First-principles data

Formula, Symmetry, Case, Method, Remark, net magnetization [Bohr magnetons per atom], expt.
Cu3CeBi2, P-3m1, -, DFT (PBEsol), -, 0.2, -
FeSb2, I4/mcm, on the lattice of FeBi2, hybrid DFT (HSE06), -, 1.0, -
TiTa2V3N6, P3m1, on the lattice of TiTa2Nb3N6, WC, -, 0.1, -
L12 PtFe3, Pm-3m, -, TPSS, -, 2.2, "saturation moment per atom = 2.2 μB (Cu3Au (L1_2) type, ordered, extrapolated to 0 K, magnetization)"
CoAl2Cu, P4/mmm, -, optB86b-vdW, -, 0.1, -
L12 CrPt₃, -, biaxially strained by +1.5% in the (001) plane, hybrid DFT (HSE06), -, 0.7, "unstrained CrPt3 (Cu3Au type, Pm-3m): saturation moment per atom = 0.545 μB (0 K, ordered state)"
tetragonal cesium rubidium manganese oxide (CsRb₂MnO₄), I-4, constrained to the CsRb₂ReO₄ lattice, DFT (r2SCAN), -, 0.2, -
Ni2PtPd, P4/mmm, -, optB88-vdW, -, 0.5, -
MnBeZn2O4, I-42m, -, PBE0, -, 0.6, -
tetragonal Ni₇Al intermetallic, I4/mmm, -, PBEsol+SOC, -, 0.3, -
Na2RuBr6, Fm-3m, -, PBEsol+SOC, -, 0.2, -
orthorhombic manganese(II) oxide (MnO), Cmc2₁, biaxially strained by -1% in the (001) plane, TASK, -, 0.0, -
Co2ZnSn, Fm-3m, -, hybrid DFT (HSE06), -, 0.8, -
trigonal barium nickel zinc bromide (BaNiZnBr₆), P312, -, r2SCAN+rVV10, -, 0.2, -
TiAl3-type VPd₃, -, biaxially strained by +2% in the (001) plane, hybrid DFT (HSE06), "doubtful: the cells may be in different spin or electronic states, so their differences needn't come from the stated change", 0.7, -
tetragonal Ca₂La₄Mn₂ON, I4/mmm, -, DFT (PBEsol), -, 0.7, -
orthorhombic Fe₃MnCo₂ intermetallic, Cmmm, -, DFT (PBEsol), doubtful, 0.5, -
orthorhombic scandium titanium sulfide (Sc₂TiS₄), Cmmm, constrained to the Sc₂HfS₄ lattice, hybrid DFT (HSE06), -, 0.2, -
cubic VPt₂Al intermetallic, Fm-3m, -, SCAN+rVV10, -, 0.6, -
trigonal zirconium vanadium bromide (ZrVBr₆), P-31m, -, r2SCAN+D3(BJ)-ATM, -, 0.0, -
monoclinic Fe₂AlGa₃ intermetallic, C2, -, r2SCAN+rVV10, -, 0.5, -
B19 TiAu, Pmma, -, DFT (r2SCAN), -, 0.6, -
rhombohedral manganese cadmium selenide (MnCdSe₂), R-3m, -, AM05, -, 0.6, -
rhombohedral Ba₂FeGa intermetallic, R3m, -, hybrid DFT (HSE06), -, 0.0, -